Simulation summary

Compound  Symmetry  Case  Method  Remark  Result
reaction of HF with Si(OH)3–OSi(OH)3 (model compound for SiO2) that cleaves the Si–O linkage in aqueous solution  -  associative pathway, 3 additional explicit waters, etchant concentration 1 mol/L  PBE0-D3(BJ)/SMD//B3LYP-D4  this method missed its lab check  Gibbs energy of the reactant complex relative to the separated reactants (25 °C) 8.8 kJ/mol; Gibbs energy of the first transition state relative to the separated reactants (Si-F forms, 25 °C) 54.5 kJ/mol; Gibbs energy of the first intermediate relative to the separated reactants (adduct, 25 °C) 32.5 kJ/mol; Gibbs energy of the second transition state relative to the separated reactants (H transfer, 25 °C) 33.4 kJ/mol; Gibbs energy of the second intermediate relative to the separated reactants (adduct, 25 °C) 33.1 kJ/mol; Gibbs energy of the third transition state relative to the separated reactants (Si-O breaks, 25 °C) 40.3 kJ/mol
Mn-substituted polar orthorhombic ZrO2 with Mn on 6.25% of cation sites and 3.12% of the O sites vacant to compensate it  -  fully relaxed, single Zr30Mn2O62 SQS  r²SCAN+rVV10  not checked against measurements  Hill bulk modulus 199 GPa; Hill shear modulus 95 GPa
aqueous cleavage of the Si-O bond of Si(OH)3-OAs(OH)2 (a cluster model of arsenic-doped oxide) by HF with H3O⁺  -  3 additional explicit water molecules, 1 M preassociated etchant, associative pathway  LC-ωPBE-D3(BJ)/SMD//B3LYP-D4  this method missed its lab check; the change with temperature is unreliable  log10 of the Eyring rate per bond in s⁻¹ (80 °C, 1 mol/L of preassociated etchant) 3.4
free-standing (100) slab of polar orthorhombic (Pca21) ZrO2 with 6 cation layers  -  polar axis along [001], (2×1) surface cell, no adsorbates  r²SCAN+rVV10  not checked against measurements  surface energy (mean of both faces) 1.77 J/m2; energy relative to the bulk monoclinic (P21/c) phase 507.5 meV per cation; energy of the crystal that it was cut from relative to the bulk monoclinic (P21/c) phase 34.8 meV per cation; magnitude of the difference between its faces' vacuum levels 0.00 eV
NiSi  Pnma  P trapped at a vacancy of Si  r²SCAN+rVV10 on rescaled r²SCAN geometries  not checked against measurements  log10 of the vacancies per host atom needed to trap half of the P (100 °C) -60.5; log10 of the vacancies per host atom needed to trap half of the P (400 °C) -33.7; log10 of the vacancies per host atom needed to trap half of the P (800 °C) -21.3
a-SiO2 slab with 4.1 surface OH per nm²  -  reaction [C6H4N3]* + Mo(CO)6 → [C6H4N3]Mo(CO)5* + CO at a full inhibitor layer of benzotriazole (bound by benzotriazole + OH* → C6H4N3* + H2O; 2.1 per nm²), less one molecule per cell,, 1.45 nm² supercell, gas pressure 10 Pa  transition-state theory on optB88-vdW//r²SCAN+rVV10  not checked against measurements; from a constrained structure, not a true saddle; one patch of a glass that a learned potential made; the reference layer relaxed to a lower form; the slab has a lower form; with estimated vibrations  log10 of the net rate per site in s⁻¹, ignoring competing reactions (150 °C) -8.5; log10 of the net rate per site in s⁻¹, ignoring competing reactions (250 °C) -6.8; log10 of the net rate per site in s⁻¹, ignoring competing reactions (350 °C) -5.6
oxygen vacancy in amorphous indium–zinc oxide (In:Zn atomic ratio 2:1)  -  independent structural model 7 with 168 atoms  HISS + transition-state theory with r²SCAN prefactors  a learned potential made the glass; not checked against measurements; corrected for the glass's own relaxation  log10 of the defect's diffusivity in cm²/s (charge +2, at 100 °C) -22.5; log10 of the defect's diffusivity in cm²/s (charge +2, at 200 °C) -18.0; log10 of the defect's diffusivity in cm²/s (charge +2, at 300 °C) -15.1; log10 of the defect's diffusivity in cm²/s (charge +2, at 400 °C) -13.1
Al(CH3)2F on Al-terminated Al3Ti(110)  -  -  optB88-vdW//rev-vdW-DF2  the same calculation in rev-vdW-DF2 missed its lab check; some starts fell apart, so it may be short-lived  adsorption energy (negative if bound) -1.32 eV; formation energy (against Al(s), CH4(g), HF(g) and H2(g)) -1.65 eV
the reaction Ti(CH3NCH2)* → Ti* + CH3NCH2* on Al-terminated γ-TiAl(110)  -  -  rev-vdW-DF2  this method missed its lab check; the surface itself rearranges; a much lower path may exist  activation barrier from the adsorbed reactant 1.69 eV
gaseous [Ga(NEt2)3]2  -  -  PBE0-D3(BJ)  -  shortest Ga-N distance (centre to ligand) 1.857 Å; longest Ga-N distance (centre to ligand) 2.042 Å; intrinsic atomic orbital charge on the central Ga 0.87 e; Bader charge on the central Ga 1.71 e; distance between the two central atoms 2.894 Å
two-atom system of uncharged Co and Re in free space  -  lowest electronic state found, interaction energy divided by the bare nuclear Coulomb repulsion  scalar-relativistic r²SCAN  not checked against measurements  screening function (0.3 Å apart) 0.113; screening function (0.35 Å apart) 0.0872; screening function (0.4 Å apart) 0.0672; screening function (0.45 Å apart) 0.0527; screening function (0.5 Å apart) 0.0419; screening function (0.6 Å apart) 0.0270
clean RuAl(110) surface  -  surface Al atom (bonded to 6 Ru and 3 Al, and to Cl of the adsorbate; level with the adsorbate-free surface's top heavy atom) beside reacted SiHCl3 (split into Cl2Si (on Ru), H (on Ru) and Cl (on Al and Ru)), surface concentration Γ = 1.00 nm⁻²  PBEsol ΔSCF on r²SCAN+rVV10 geometries  its lab check passed, but had no case like this; its calibration, in a metal, may not carry over; other products may be lower  core-level Al 2p3/2 binding energy (from the Fermi level, calibrated to one measured line) 72.31 eV